Computed values

LAK on r²SCAN geometries predicts that an In atom (bonded to 6 O at 2.08 to 2.49 Å) in amorphous In-Ga-Zn oxide (In:Ga:Zn = 2:1:2) (defect-free, quenched sample 2) (remark: such values missed their lab check, which had only other elements; a learned potential made the glass) has a quadrupole coupling C_Q of ¹¹⁵In of 265 MHz. r²SCAN+rVV10//rev-vdW-DF2 predicts that breakdown of CH₃C(CH₂)N already adsorbed on Ni/Si-terminated NiSi(111) into CH₃CN* and CH₂* (remark: the same calculation in rev-vdW-DF2 missed its lab check; the surface itself rearranges) has an activation barrier from the adsorbed reactant of 1.63 eV. HISS predicts that the hafnium–hydrogen complex (Hf_{Si}–Hᵢ) in α-quartz SiO₂ (net spin 0 μB at charge +1 and 1 μB at charge 0) (remark: one charge is never the lowest (negative U); such values missed their lab check) has a vertical emission energy if radiative (electron capture at charge +1) of 0.83 eV, a vertical photoionization energy (electron release from charge 0) of 4.47 eV, a vertical emission energy if radiative (hole capture at charge 0) of 4.50 eV and a vertical photoionization energy (hole release from charge +1) of 8.14 eV. r²SCAN+rVV10 predicts that the reaction MoCl5 → MoCl4* + Cl* at a full inhibitor layer of trimethoxy(phenyl)silane (bound by SiPh(OMe)3 → SiC9H13O3* + ½ H2; 1.3 per nm²), less one molecule per cell, on clean Mo(110) surface (1.54 nm² cell) (remark: not checked against measurements; other bonds change too) has a reaction energy (from the separated reactants to the adsorbed products) of -8.97 eV. r²SCAN with semicore states gives an O atom (bonded to 1 In and 2 Zn at 1.93 to 2.12 Å) in InGaZnO₄ with an amorphous structure (defect-free, quenched sample 3) (remark: such values missed their lab check; a learned potential made the glass) a quadrupole coupling C_Q of ¹⁷O of 4.26 MHz. rev-vdW-DF2 predicts that SiBr₂Cl₂ adsorbed on the Si-terminated C54 TiSi₂(111) surface (remark: this method missed its lab check) has an adsorption energy (negative if bound) of -0.44 eV and a formation energy (against HCl(g), SiH4(g), HBr(g) and H2(g)) of -3.51 eV. B2GP-PLYP-D3(BJ)//ωB97X-D3(BJ) gives the gas-phase dissociation Ge(allyl)Cl3 → Ge(allyl)Cl2 + Cl (remark: not checked against measurements) a bond dissociation energy at 0 K of 3.95 eV. transition-state theory on HSE06-D3(BJ)//r²SCAN+rVV10 with a ωB97M-V cluster correction gives the reaction Si2Cl6(g) → Si2Cl5* + Cl* (dissociative adsorption) at the two atoms of one dimer (bare Si and bare Si) on (2×1)-reconstructed Si(001) slab with the remaining surface sites capped by H atoms (2.36 nm² cell) (remark: r2SCAN+rVV10 missed its lab check on barriers) a log10 of the rate constant of crossing the barrier in s⁻¹ (from the adsorbed state, 800 °C) of 10.6 and a log10 of the rate constant of crossing the barrier in s⁻¹ (from the adsorbed state, 1000 °C) of 10.8. r²SCAN gives RuAl (Pm-3m) (under a constant hydrostatic tension of 2 GPa, in tension along [100], other stresses relaxed, stress and strain counted from the hydrostatic state) a transverse strain (perpendicular to the load and to [010], at 1% tensile strain) of -0.3 %, a transverse strain (perpendicular to the load and to [010], at 2.5% tensile strain) of -0.8 %, a transverse strain (perpendicular to the load and to [010], at 5% tensile strain) of -1.5 %, a transverse strain (perpendicular to the load and to [010], at 7.5% tensile strain) of -2.1 %, a transverse strain (perpendicular to the load and to [010], at 10% tensile strain) of -2.8 % and a transverse strain (perpendicular to the load and to [010], at 12.5% tensile strain) of -3.3 %. HISS predicts that an O vacancy in amorphous Ga2O3 (180-atom sample no. 7, Fermi level at the conduction band minimum, against ½O2) (remark: a learned potential made the glass; not checked against measurements; corrected for the glass's own relaxation) has a lowest formation energy plus long-range migration barrier (charge +2) of 6.06 eV. TASK on r²SCAN geometries gives ZnO (space group P6_3mc) doped with 8.8×10²⁰ cm⁻³ of Al replacing 2.08% of the Zn atoms (periodic array of neutral dopants, at the undoped r2SCAN lattice, no spin-orbit coupling) (remark: not checked against measurements) a Fermi level above the conduction band edge (undoped host with as many electrons in rigid bands) of 0.979 eV and a density of states at the Fermi level (undoped host with as many electrons in rigid bands) of 1.7e+21 per eV per cm³. PBE0-D3(BJ)/SMD//B3LYP-D4 predicts that the aqueous cleavage of the Ga-O bond of [Ga(OH)3-OSi(OH)3]⁻ (a cluster model of a silicate of Ga) by H3PO4 (3 further explicit waters, etchant at 1 mol/L, a path on which the metal first binds the new group) (remark: this method missed its lab check; no saddle was found, so a constrained structure stands in for it; includes the metal's uptake of water; the metal may hold too few waters; forms with a further bridge, which can be much lower, were left out) has a Gibbs energy of the third transition state relative to the separated reactants (Ga-O breaks, 25 °C) of -16.9 kJ/mol. r²SCAN-D4//ωB97X-D3(BJ) gives the gas-phase dissociative ionization e⁻ + GaMe(hfac) → Ga(hfac) + CH3⁺ + 2 e⁻ (hfac: hexafluoroacetylacetonato) (remark: not checked against measurements) a thermochemical threshold energy at 0 K of 11.55 eV. PBEsol on r²SCAN geometries predicts that an additional lanthanum atom in an amorphous SiOCN matrix containing 11% hydrogen (charge +2, Fermi level at mid-gap, mean over cells' lowest sites) (remark: not checked against measurements; the glass is a bond-switching model; charge or spin leaves the guest in some cells) has a solution energy (against bulk La) of 0.32 eV and a solution energy (against a free La atom) of -4.42 eV. ωB97M-V/C-PCM//B3LYP-D4 predicts that the aqueous cleavage of the Si-N bond of Si(NH2)3-N(SiH3)2 (a cluster model of silicon nitride) by H2PO4⁻ (3 further explicit waters, etchant at 1 mol/L, associative path) (remark: this method missed its lab check; probably overstates the barrier, as another protonated group would leave first; ωB97M-V's Si-N barriers are far below those from measured etch rates) has a Gibbs energy barrier at 25 °C (largest rise from the reactants or any minimum reached first, even off the path) of 50.8 kJ/mol and a log10 of the Eyring rate per bond in s⁻¹ (25 °C, 1 mol/L of etchant) of 3.9. r²SCAN+rVV10//rev-vdW-DF2 predicts that SiH₄ on Ru/Si-terminated RuSi(110) (CsCl prototype) (remark: the same calculation in rev-vdW-DF2 missed its lab check; some starts fell apart, so it may be short-lived) has an adsorption energy (negative if bound) of -1.78 eV. transition-state theory on r²SCAN-D4//ωB97M-V predicts that the gas-phase reaction BH3 → BH + H2 (remark: not checked against measurements; the saddle lies below the separated products; the program warned about an electronic state) has a log10 of the high-pressure rate constant in s⁻¹ (200 °C) of -25.1, a log10 of the high-pressure rate constant in s⁻¹ (300 °C) of -18.2 and a log10 of the high-pressure rate constant in s⁻¹ (400 °C) of -13.2. RPBE predicts that Ir self-diffusion along the coherent interface of Ir(111) with Ru(0001) (matched at 1:1 surface cells, rotated by 0°, Ru strained by 0.5% and 0.5%) (remark: the same calculation in r2SCAN missed its lab check; an idealized interface; metastable, as the host can rebuild around the defect) has a formation energy of the Ir self-interstitial of 8.03 eV. binary-encounter-Bethe (BEB) theory on Hartree-Fock orbitals with an ωB97M-V threshold predicts that gaseous SnH3(NiPr2) (name: (diisopropylamido)trihydridotin) (remark: not checked against measurements) has a peak total electron-impact ionization cross section of 23.0 Å² and an electron energy at the peak of the ionization cross section of 72 eV. DD-RSH-CAM predicts that Cl on O's site in ferroelectric LiTaO3 (R3c) (remark: this method missed its lab check on levels) has an emission width at 300 K (hole capture at charge 0) of 0.75 eV. r²SCAN-D4//PBE0-D3(BJ) gives the gas-phase reaction BH2(NHtBu) → BH + tBuNH2 (remark: not checked against measurements; the program warned about an electronic state) a reaction enthalpy at 298 K of 520.7 kJ/mol. PBE0-D3(BJ)//ωB97X-D3(BJ) gives the gas-phase dissociative ionization e⁻ + SiMe2Cl2 → SiMeCl2 + CH3⁺ + 2 e⁻ (remark: not checked against measurements) a thermochemical threshold energy at 0 K of 13.83 eV. r²SCAN+rVV10 predicts that the reaction AsH3(g) → AsH2* + H* (dissociative adsorption; AsH2 goes to the Ga atom and H to the As atom) at two bonded surface atoms (bare Ga and bare As) on clean (110) surface of GaAs (1.35 nm² cell) has a zero-point correction to the activation barrier (from the adsorbed state) of -0.10 eV, a zero-point correction to the transition-state energy (relative to the separated reactants) of -0.04 eV, a zero-point correction to the adsorption energy before reaction of 0.06 eV and a zero-point correction to the reaction energy (from the separated reactants to the product) of 0.04 eV. r²SCAN gives InSb (F-43m) (in tension along [110], other stresses relaxed) a transverse strain (along [001], at 1% tensile strain) of -0.5 %, a transverse strain (along [001], at 2.5% tensile strain) of -1.3 %, a transverse strain (along [001], at 5% tensile strain) of -2.7 %, a transverse strain (along [001], at 7.5% tensile strain) of -4.1 %, a transverse strain (along [001], at 10% tensile strain) of -5.6 % and a transverse strain (along [001], at 12.5% tensile strain) of -7.2 %. r²SCAN+rVV10 predicts that the etch step CCl4(g) → CCl3 (near the surface, with no covalent bond to it) + Cl (on 1 Co and 1 Si) (CCl4 breaking its C-Cl bond) on bare CoSi2(111), ending in a Si-Co-Si trilayer (1.10 nm² cell) (remark: the path was followed in a higher electronic state) has a zero-point correction to the reaction energy (from the separated reactants to the product) of 0.00 eV. PBE0-D3(BJ)/SMD//B3LYP-D4 gives the reaction in water of the HF₂⁻ anion with the silicon nitride model compound SiH(OH)₂-NHSiH₃ to break the Si–N bond (3 further explicit waters, etchant at 1 mol/L, associative path) (remark: this method missed its lab check; the change with temperature is unreliable; ωB97M-V's Si-N barriers are far below those from measured etch rates) a log10 of the Eyring rate per bond in s⁻¹ (80 °C, 1 mol/L of etchant) of 3.2. transition-state theory on optB88-vdW//r²SCAN+rVV10 predicts that the reaction GeH4 → GeH3* + H* (with the H going to the surface's O) on amorphous HfO₂ surface bearing 6.7 OH groups per nm² (1.19 nm² cell, gas at 10 Pa) (remark: r2SCAN+rVV10 missed its lab check on sticking probabilities; one patch of a glass that a learned potential made; other bonds change too; with estimated vibrations) has a log10 of the rate constant of the reaction from the adsorbed state in s⁻¹ (250 °C) of 1.7. LDA gives wurtzite AlN with Zn on 16.7% of the cation sites and Si on 16.7% of the cation sites ((0001) film at -3% biaxial strain, one quasi-random Al32Zn8Si8N48 cell) (remark: not checked against measurements) a longitudinal sound speed along c at open circuit of 10.82 km/s. HSE06-D3//r²SCAN+rVV10 predicts that AlMe2Cl adsorbed on hydroxylated monoclinic ZrO2(-111), with 4.5 bridging OH per nm² (coverage 0.75 per nm², intact) (remark: not checked against measurements; partly dissociated, with a bond stretched by over 18%; a bond of the surface opens) has an adsorption energy (against half a free [AlMe2Cl]2 molecule) of -2.36 eV. scalar-relativistic Hartree-Fock predicts that a free pair of neutral calcium and niobium atoms (lowest electronic state found, relative to the separate atoms) (remark: not checked against measurements) has an interaction energy (2 Å apart) of 3.827 eV, an interaction energy (2.2 Å apart) of 1.994 eV and an interaction energy (2.4 Å apart) of 0.938 eV. binary-encounter-Bethe (BEB) theory on Hartree-Fock orbitals with an ωB97M-V threshold gives gaseous B(OiPr)3 (name: triisopropoxyborane) (remark: not checked against measurements) a total electron-impact ionization cross section at 70 eV of 28.9 Å², a total electron-impact ionization cross section at 100 eV of 28.8 Å², a total electron-impact ionization cross section at 200 eV of 23.5 Å², a total electron-impact ionization cross section at 500 eV of 14.0 Å² and a total electron-impact ionization cross section at 1000 eV of 8.56 Å². transition-state theory on ωB97M(2)//PBE0-D3(BJ) predicts that the gas-phase reaction Si5H12 + H2O → Si(SiH3)3(OH) + SiH4 (remark: not checked against measurements; the barrier from the reactants' complex may be much higher) has a log10 of the rate per molecule in s⁻¹ under 100 Pa of the co-reactant (200 °C) of -17.4, a log10 of the rate per molecule in s⁻¹ under 100 Pa of the co-reactant (300 °C) of -13.6 and a log10 of the rate per molecule in s⁻¹ under 100 Pa of the co-reactant (400 °C) of -11.0.